According to r²SCAN, Sc₄C₂SbP in P6̄m2 has a cell parameter a of 3.419 Å, a c of 13.40 Å, a mass density of 4.367 g/cm^3 and a mean nearest-neighbour distance of 2.456 Å.